DFT results

At the rev-vdW-DF2 level, H loss from cyclo[CCH2CH2CHCCH2CH2CH]* to the surface, giving cyclo[CCH2CH2CHCCHCH2CH]* + H*, on Ir(111) shows a C-H distance in the transition state (breaking bond) of 1.51 Å, a magnitude of the transition state's imaginary frequency (rigid slab) of 734 cm-1, a net Bader charge on the adsorbate in the transition state of -0.35 e and a zero-point correction to the forward barrier of -0.11 eV.

At the rev-vdW-DF2 level, the elementary step CH3C(O)NCH* + * → CH3C(O)NC* + H* on Rh(111) (remark: the saddle has no imaginary mode on a rigid slab) shows a C-H distance in the transition state (breaking bond) of 1.35 Å, a net Bader charge on the adsorbate in the transition state of -0.50 e and a zero-point correction to the forward barrier of -0.13 eV.

At the rev-vdW-DF2 level, *CHNH2 → *CNH2 + *H on the Al/Ni-terminated NiAl(110) facet shows a C-H distance in the transition state (breaking bond) of 1.55 Å, a magnitude of the transition state's imaginary frequency (rigid slab) of 702 cm-1, a net Bader charge on the adsorbate in the transition state of -0.61 e and a zero-point correction to the forward barrier of -0.18 eV.

At the rev-vdW-DF2 level, the reaction Ru(dmbd)* → Ru(CH3C(CH)C(CH2)CH3)* + H* on Ru(0001) (dmbd: 2,3-dimethylbutadiene) shows a C-H distance in the transition state (breaking bond) of 1.65 Å, a magnitude of the transition state's imaginary frequency (rigid slab) of 858 cm-1, a net Bader charge on the adsorbate in the transition state of -0.31 e and a zero-point correction to the forward barrier of -0.22 eV.

According to rev-vdW-DF2, the reaction TiCpCl3* → Ti(cyclo[CCHCHCHCH])Cl3* + H* on Al-terminated γ-TiAl(110) has a C-H distance in the transition state (breaking bond) of 1.50 Å, a magnitude of the transition state's imaginary frequency (rigid slab) of 921 cm-1, a net Bader charge on the adsorbate in the transition state of -1.98 e and a zero-point correction to the forward barrier of -0.22 eV.

At the rev-vdW-DF2 level, the reaction Mo(N(CH3)2)* → Mo(CH3NCH2)* + H* on Si-terminated tetragonal MoSi2(112) (remark: the barrier may be too low, as DFT didn't follow the whole path) shows a C-H distance in the transition state (breaking bond) of 1.61 Å, a magnitude of the transition state's imaginary frequency (rigid slab) of 915 cm-1, a net Bader charge on the adsorbate in the transition state of -0.43 e and a zero-point correction to the forward barrier of -0.15 eV.

According to rev-vdW-DF2, the reaction CH2N* → HCN* + H* on W(110) has a C-H distance in the transition state (breaking bond) of 1.45 Å, a magnitude of the transition state's imaginary frequency (rigid slab) of 730 cm-1, a net Bader charge on the adsorbate in the transition state of -1.40 e and a zero-point correction to the forward barrier of -0.16 eV.

According to rev-vdW-DF2, the surface step CH2CN* + O* → CHCN* + OH* on the (111) face of copper has a C-H distance in the transition state (breaking bond) of 1.39 Å, a H-O distance in the transition state (forming bond) of 1.26 Å, a magnitude of the transition state's imaginary frequency (rigid slab) of 1409 cm-1, a net Bader charge on the adsorbate in the transition state of -1.42 e and a zero-point correction to the forward barrier of -0.16 eV.

At the rev-vdW-DF2 level, the reaction Ni(Cp)* → Ni(cyclo[CCHCHCHCH])* + H* on Ni-terminated δ-Ni2Si(100) (axes b < a < c) shows a C-H distance in the transition state (breaking bond) of 1.91 Å, a magnitude of the transition state's imaginary frequency (rigid slab) of 489 cm-1, a net Bader charge on the adsorbate in the transition state of -0.72 e and a zero-point correction to the forward barrier of -0.18 eV.

At the rev-vdW-DF2 level, the reaction C2H2* → CHC* + H* on Al/Sc-terminated Al3Sc(111) shows a C-H distance in the transition state (breaking bond) of 1.57 Å, a magnitude of the transition state's imaginary frequency (rigid slab) of 1086 cm-1, a net Bader charge on the adsorbate in the transition state of -1.99 e and a zero-point correction to the forward barrier of -0.19 eV.

According to rev-vdW-DF2, the reaction (EtCp)* → cyclo[C(CHCH3)CHCHCHCH]* + H* on Ru/Si-terminated CsCl-type RuSi(110) has a C-H distance in the transition state (breaking bond) of 1.67 Å, a magnitude of the transition state's imaginary frequency (rigid slab) of 449 cm-1, a net Bader charge on the adsorbate in the transition state of -0.28 e and a zero-point correction to the forward barrier of -0.17 eV.

At the rev-vdW-DF2 level, dissociation of adsorbed CH2C(CH)C(CH2)CH2 into CH2C(C)C(CH2)CH2* and H* on Al-terminated RuAl(100) shows a C-H distance in the transition state (breaking bond) of 1.48 Å, a magnitude of the transition state's imaginary frequency (rigid slab) of 765 cm-1, a net Bader charge on the adsorbate in the transition state of -2.62 e and a zero-point correction to the forward barrier of -0.16 eV.

According to rev-vdW-DF2, the surface step cyclo[CCH2CHCHCHCHCHCH]* → cyclo[CCHCHCHCHCHCHCH]* + H* on the Al-terminated θ-CuAl2(001) surface has a C-H distance in the transition state (breaking bond) of 1.65 Å, a magnitude of the transition state's imaginary frequency (rigid slab) of 633 cm-1, a net Bader charge on the adsorbate in the transition state of -2.38 e and a zero-point correction to the forward barrier of -0.18 eV.

At the rev-vdW-DF2 level, the reaction CH3N(C)CH2CH2N(C)CH3* → CH3N(C)CH2CH2N(C)CH2* + H* on Al/Co-terminated CoAl(110) shows a C-H distance in the transition state (breaking bond) of 1.46 Å, a magnitude of the transition state's imaginary frequency (rigid slab) of 965 cm-1, a net Bader charge on the adsorbate in the transition state of -1.60 e and a zero-point correction to the forward barrier of -0.16 eV.

At the rev-vdW-DF2 level, CHNH* → CNH* + H* on the Si/Ti-terminated C54-TiSi2(131) surface (lattice parameters a < b < c) shows a C-H distance in the transition state (breaking bond) of 1.66 Å, a magnitude of the transition state's imaginary frequency (rigid slab) of 932 cm-1, a net Bader charge on the adsorbate in the transition state of -1.43 e and a zero-point correction to the forward barrier of -0.20 eV.

According to rev-vdW-DF2, the reaction EtCpH* → (EtCp)* + H* on Si-terminated NiSi2(111) (EtCpH: 1-ethylcyclopentadiene) has a C-H distance in the transition state (breaking bond) of 1.50 Å, a magnitude of the transition state's imaginary frequency (rigid slab) of 971 cm-1, a net Bader charge on the adsorbate in the transition state of -0.54 e and a zero-point correction to the forward barrier of -0.19 eV.

According to rev-vdW-DF2, the reaction Mo(N(CH3)2)4* → Mo(CH3NCH2)(N(CH3)2)3* + H* on Mo(110) precovered with 14.3 Si per nm² (1.75 nm² cell) has a C-H distance in the transition state (breaking bond) of 1.73 Å, a magnitude of the transition state's imaginary frequency (rigid slab) of 204 cm-1, a net Bader charge on the adsorbate in the transition state of 0.18 e and a zero-point correction to the forward barrier of -0.12 eV.

At the rev-vdW-DF2 level, the elementary step CH3NC(CH3)NCH2* + * → CH3NC(CH3)NCH* + H* on Ni(111) shows a C-H distance in the transition state (breaking bond) of 1.62 Å, a magnitude of the transition state's imaginary frequency (rigid slab) of 865 cm-1, a net Bader charge on the adsorbate in the transition state of -0.55 e and a zero-point correction to the forward barrier of -0.15 eV.

According to rev-vdW-DF2, HCO(ads) → CO(ads) + H(ads) on ε-TaN(10-11) (N termination) (remark: the saddle has no imaginary mode on a rigid slab; the barrier may be too low, as DFT didn't follow the whole path) has a C-H distance in the transition state (breaking bond) of 1.92 Å, a net Bader charge on the adsorbate in the transition state of -0.97 e and a zero-point correction to the forward barrier of -0.14 eV.

According to rev-vdW-DF2, the elementary step N(CH3)3* + * → CH3N(CH2)CH3* + H* on Co(0001) has a C-H distance in the transition state (breaking bond) of 1.52 Å, a magnitude of the transition state's imaginary frequency (rigid slab) of 1009 cm-1, a net Bader charge on the adsorbate in the transition state of -0.15 e and a zero-point correction to the forward barrier of -0.17 eV.

According to rev-vdW-DF2, *CH3O → *HCHO + *H on the Al/Rh-terminated RhAl(110) facet has a C-H distance in the transition state (breaking bond) of 1.59 Å, a magnitude of the transition state's imaginary frequency (rigid slab) of 808 cm-1, a net Bader charge on the adsorbate in the transition state of -0.76 e and a zero-point correction to the forward barrier of -0.15 eV.

According to rev-vdW-DF2, the reaction CH2CHCH2* → CH2CHCH* + H* on Si-terminated CoSi2(111) precovered with 16.1 Si per nm² (1.12 nm² cell) has a C-H distance in the transition state (breaking bond) of 1.49 Å, a magnitude of the transition state's imaginary frequency (rigid slab) of 1147 cm-1, a net Bader charge on the adsorbate in the transition state of -1.18 e and a zero-point correction to the forward barrier of -0.21 eV.

According to rev-vdW-DF2, the reaction CpH* → (Cp)* + H* on Mo/N-terminated β-Mo2N(001) has a C-H distance in the transition state (breaking bond) of 1.56 Å, a magnitude of the transition state's imaginary frequency (rigid slab) of 946 cm-1, a net Bader charge on the adsorbate in the transition state of -0.80 e and a zero-point correction to the forward barrier of -0.13 eV.

According to rev-vdW-DF2, *CH3CHCH → *CH2CHCH + *H on the Al/Ir-terminated IrAl(110) facet has a C-H distance in the transition state (breaking bond) of 1.48 Å, a magnitude of the transition state's imaginary frequency (rigid slab) of 776 cm-1, a net Bader charge on the adsorbate in the transition state of -0.45 e and a zero-point correction to the forward barrier of -0.13 eV.

At the rev-vdW-DF2 level, the reaction cyclo[CH2CH2CHCHCH]* → CpH* + H* on Sc/Si-terminated ScSi(010) (axes c < a < b) (remark: the barrier may be too low, as DFT didn't follow the whole path) shows a C-H distance in the transition state (breaking bond) of 1.86 Å, a magnitude of the transition state's imaginary frequency (rigid slab) of 548 cm-1, a net Bader charge on the adsorbate in the transition state of -1.24 e and a zero-point correction to the forward barrier of -0.17 eV.

At the rev-vdW-DF2 level, the reaction Pt(CH3)3(Cp)* → Pt(CH2)(CH3)2(Cp)* + H* on Si-terminated PtSi(011) (axes b < a < c) shows a C-H distance in the transition state (breaking bond) of 1.34 Å, a magnitude of the transition state's imaginary frequency (rigid slab) of 736 cm-1, a net Bader charge on the adsorbate in the transition state of -0.18 e and a zero-point correction to the forward barrier of -0.14 eV.